Computed values

Ti(C6H6)2* → Ti(C6H6)* + C6H6* step on Si-terminated C54 TiSi2(111) at a N(CH3)2 pre-coverage of 3.9 nm⁻², 1.82 nm² cell by optB88-vdW//rev-vdW-DF2 (remark: the same calculation in rev-vdW-DF2 missed its lab check on clean surfaces' barriers; the barrier may be too high, as the path starts above the reactants' lowest state; the layer rearranges into a higher form than its reference, and a lower one may exist; the search may have missed a lower arrangement of the layer; DFT didn't follow the whole path; it binds differently on the clean surface; the clean surface's value is doubtful) => TS energy shift, covered minus clean surface, gas-referenced 1.62 eV
surface reaction (CH3)2NNH2(ads) → CH3N(CH2)NH2(ads) + H(ads) on Mo(110) precovered with 2.3 ethylcyclopentadienyl groups per nm², 1.75 nm² cell by r2SCAN+rVV10//rev-vdW-DF2 (remark: the same calculation in rev-vdW-DF2 missed its lab check on clean surfaces' barriers; the clean surface's cell may differ in width) => TS energy shift, covered minus clean surface, gas-referenced 1.10 eV
dissociation of adsorbed SiCl4 into adsorbed SiCl3 and adsorbed Cl on the Si-terminated (011) surface of IrSi (b < a < c setting) precovered with 10.2 P per nm², 1.57 nm² cell by rev-vdW-DF2 (remark: this method missed its lab check on clean surfaces' barriers; DFT didn't follow the whole path; it binds differently on the clean surface) => TS energy shift, covered minus clean surface, gas-referenced -0.04 eV
Rh(acac)(CO)2* → Rh(acac)(CO)* + CO* (acac = acetylacetonate) on Rh(211) with a preadsorbed NH layer of 7.9 per nm², 1.78 nm² cell, acac: acetylacetonate by rev-vdW-DF2 (remark: this method missed its lab check on clean surfaces' barriers; the barrier may be too high, as the path starts above the reactants' lowest state; the layer rearranges into a higher form than its reference, and a lower one may exist; it binds differently on the clean surface) => TS energy shift, covered minus clean surface, gas-referenced 2.58 eV
AlI3* → AlI2* + I* on Al/Ni-terminated NiAl(110) with 3.7 (Cp) per nm² already adsorbed, 1.64 nm² cell by optB88-vdW//rev-vdW-DF2 (remark: the same calculation in rev-vdW-DF2 missed its lab check on clean surfaces' barriers; the barrier may be too high, as the path starts above the reactants' lowest state; the saddle has no imaginary mode on a rigid slab; it binds differently on the clean surface; the clean surface's cell may differ in width; the clean surface's value is doubtful) => TS energy shift, covered minus clean surface, gas-referenced 2.03 eV
reaction Ni(CH2CHCH2)(Cp)* → Ni(CH2CHCH2)* + (Cp)* on Ni/Si-terminated NiSi(111) precovered with 3.5 CH3 per nm², 1.16 nm² cell by optB88-vdW//rev-vdW-DF2 (remark: the same calculation in rev-vdW-DF2 missed its lab check on clean surfaces' barriers; the barrier may be far too high, as the path may not begin at the reactant's lowest pose; the layer rearranges into a higher form than its reference, and a lower one may exist; the clean surface was searched harder than the layer; the clean surface's value is doubtful; it binds differently on the clean surface) => TS energy shift, covered minus clean surface, gas-referenced 1.04 eV
reaction Rh(PF3)* → Rh* + PF3* on Si-terminated MnP-type RhSi(011) (axes b < a < c) precovered with 15.2 Si per nm², 1.58 nm² cell by RPBE//rev-vdW-DF2 (remark: the surface itself rearranges; only an estimate, as no saddle converged; it binds differently on the clean surface) => TS energy shift, covered minus clean surface, gas-referenced -1.20 eV
reaction Ir(C2H4)2(acac)* → Ir(C2H4)(acac)* + C2H4* on Ir(111) precovered with 5.6 NH per nm², 1.61 nm² cell, acac: acetylacetonate by r2SCAN+rVV10//rev-vdW-DF2 (remark: the same calculation in rev-vdW-DF2 missed its lab check on clean surfaces' barriers; the layer has a lower arrangement that the search missed; the layer rearranges into a higher form than its reference, and a lower one may exist; the search may have missed a lower arrangement of the layer; the clean surface's value is doubtful; it binds differently on the clean surface) => TS energy shift, covered minus clean surface, gas-referenced 1.80 eV
the reaction (CH3)2NNH2* → N(CH3)2* + NH2* on Ru(0001) precovered with 0.6 cymene per nm², 1.59 nm² cell, cymene: p-cymene by r2SCAN+rVV10//rev-vdW-DF2 (remark: the same calculation in rev-vdW-DF2 missed its lab check on clean surfaces' barriers; the clean surface's cell may differ in width) => TS energy shift, covered minus clean surface, gas-referenced 0.33 eV
SiH3Cl(a) → SiH2Cl(a) + H(a) on Si-terminated Mo3Si(110) predosed to a coverage of 17.0 O atoms/nm², 1.35 nm² cell by optB88-vdW//rev-vdW-DF2 (remark: the same calculation in rev-vdW-DF2 missed its lab check on clean surfaces' barriers; the layer has a lower arrangement that the search missed; the surface itself rearranges; counts from the reactant's rearranged layer; the top may be too high, as its layer is in a higher form than the reactant's; the search may have missed a lower arrangement of the layer; may include a further rebuilding of the surface; only an estimate, as no saddle converged; it binds differently on the clean surface) => TS energy shift, covered minus clean surface, gas-referenced 5.17 eV
reaction HI* → H* + I* on Al/Rh-terminated RhAl(110) precovered with 4.9 I per nm², 1.01 nm² cell by optB88-vdW//rev-vdW-DF2 (remark: the same calculation in rev-vdW-DF2 missed its lab check on clean surfaces' barriers; a lower path, on which other bonds change too, may exist; it binds differently on the clean surface; the clean surface's value is doubtful) => TS energy shift, covered minus clean surface, gas-referenced 0.67 eV
elementary step Co(CH2CHCH2)(CO)3* → Co(CH2CHCH)(CO)3* + H* on CoSi(100) (Co/Si termination, Cl precoverage 6.4 nm⁻²), 1.56 nm² cell by RPBE//rev-vdW-DF2 (remark: the barrier may be too high, as the path starts above the reactants' lowest state; the surface itself rearranges; the layer rearranges into a higher form than its reference, and a lower one may exist) => TS energy shift, covered minus clean surface, gas-referenced 2.62 eV
the reaction Co(iPr-dad)2* → Co(CH3CH(CH3)NCHCNCH(CH3)CH3)(iPr-dad)* + H* on Si-terminated CoSi2(111) precovered with 6.1 Co per nm², 1.49 nm² cell, iPr-dad: 1,4-diisopropyl-1,4-diazabutadiene by RPBE//rev-vdW-DF2 (remark: it binds differently on the clean surface) => TS energy shift, covered minus clean surface, gas-referenced -0.93 eV
C2H5(a) → CH3CH(a) + H(a) on Al-terminated Al3Ti(110) predosed to a coverage of 10.7 C atoms/nm², 1.4 nm² cell by r2SCAN+rVV10//rev-vdW-DF2 (remark: the same calculation in rev-vdW-DF2 missed its lab check on clean surfaces' barriers; the layer has a lower arrangement that the search missed; the barrier may be too high, as the path starts above the reactants' lowest state; the surface itself rearranges; counts from the reactant's rearranged layer; the top may be too high, as its layer is in a higher form than the reactant's; may include a further rebuilding of the surface) => TS energy shift, covered minus clean surface, gas-referenced -0.33 eV
decomposition of SiH3N(CH3)2* to N(CH3)2* + SiH3* on t-WSi2(112) with Si termination and a precoverage of 18.5 W/nm², 1.24 nm² cell by r2SCAN+rVV10//rev-vdW-DF2 (remark: the same calculation in rev-vdW-DF2 missed its lab check on clean surfaces' barriers; the barrier may be too high, as the path starts above the reactants' lowest state; the layer is metastable; it binds differently on the clean surface; further bonds break past the saddle) => TS energy shift, covered minus clean surface, gas-referenced -2.65 eV
Al(CH3)3F(a) → Al(CH3)3(a) + F(a) on Al-terminated Al3Ta(110) predosed to a coverage of 8.6 C atoms/nm², 1.4 nm² cell by RPBE//rev-vdW-DF2 (remark: the layer has a lower arrangement that the search missed; the surface itself rearranges; counts from the reactant's rearranged layer; may include a further rebuilding of the surface; the clean surface's value is doubtful; further bonds break past the saddle) => TS energy shift, covered minus clean surface, gas-referenced -0.65 eV
transfer of one chlorine atom from Al(CH3)2Cl* to the surface, leaving Al(CH3)2*, on IrAl(110) (Al/Ir-terminated, 7.8 preadsorbed CH3/nm²), 1.02 nm² cell by RPBE//rev-vdW-DF2 (remark: the surface itself rearranges; the layer rearranges into a higher form than its reference, and a lower one may exist; it binds differently on the clean surface; the clean surface's value is doubtful) => TS energy shift, covered minus clean surface, gas-referenced 4.13 eV
reaction H2* → 2 H* on Ru/Si-terminated CsCl-type RuSi(110) precovered with 14.4 H per nm², 0.97 nm² cell by optB88-vdW//rev-vdW-DF2 (remark: the same calculation in rev-vdW-DF2 missed its lab check on clean surfaces' barriers; getting through the layer probably has a higher barrier; it binds differently on the clean surface) => TS energy shift, covered minus clean surface, gas-referenced 0.29 eV
the reaction Sc(acac)3* → Sc(CH3C(O)CHC(CH2)O)(acac)2* + H* on Al/Sc-terminated Al3Sc(111) precovered with 15.3 Al per nm², 2.03 nm² cell, acac: acetylacetonate by rev-vdW-DF2 (remark: this method missed its lab check on clean surfaces' barriers; the surface itself rearranges; the layer rearranges into a higher form than its reference, and a lower one may exist; it binds differently on the clean surface) => TS energy shift, covered minus clean surface, gas-referenced 1.15 eV
reaction MoH2Cp2* → MoHCp2* + H* on Si-terminated tetragonal MoSi2(112) precovered with 3.6 N(CH3)2 per nm², 1.65 nm² cell by r2SCAN+rVV10//rev-vdW-DF2 (remark: the same calculation in rev-vdW-DF2 missed its lab check on clean surfaces' barriers; it binds differently on the clean surface) => TS energy shift, covered minus clean surface, gas-referenced 1.10 eV
HCl* → Cl* + H* on Si-terminated PtSi(011) (b < a < c setting) with 7.6 Pt/nm² preadsorbed, 1.58 nm² cell by optB88-vdW//rev-vdW-DF2 (remark: the same calculation in rev-vdW-DF2 missed its lab check on clean surfaces' barriers; the layer has a lower arrangement that the search missed; the saddle has no imaginary mode on a rigid slab; it binds differently on the clean surface) => TS energy shift, covered minus clean surface, gas-referenced -0.29 eV
elementary step SiH2Cl2* → SiH2Cl* + Cl* on NbSi2(10-12) (Si termination) with CH3O pre-adsorbed at 7.8 per nm², 1.53 nm² cell by r2SCAN+rVV10//rev-vdW-DF2 (remark: the same calculation in rev-vdW-DF2 missed its lab check on clean surfaces' barriers; the surface itself rearranges; the layer rearranges into a higher form than its reference, and a lower one may exist; only an estimate, as no saddle converged; it binds differently on the clean surface; further bonds break past the saddle) => TS energy shift, covered minus clean surface, gas-referenced 2.10 eV
reaction NiCp(NO)* → Ni(Cp)* + NO* on Ni-terminated δ-Ni2Si(100) (axes b < a < c) precovered with 13.4 Si per nm², 1.05 nm² cell by optB88-vdW//rev-vdW-DF2 (remark: the same calculation in rev-vdW-DF2 missed its lab check on clean surfaces' barriers; it binds differently on the clean surface) => TS energy shift, covered minus clean surface, gas-referenced -0.03 eV